Formula, Method, d(Ta-H) for the reacting bond of reactant 1 [Å], Mayer bond index for the Ta-H bond that reacts in the first reactant, Ta partial charge in the first reactant (Hirshfeld scheme) [e], r(H-O) for the reacting bond of reactant 2 [Å], Mayer bond order of the reacting H-O bond in the second reactant
gas-phase protolysis TaH3Cp2 + CH3CH2OH → TaH2(CH3CH2O)Cp2 + H2, ωB97X-D3(BJ), 1.77, 0.92, 0.25, 0.96, 0.98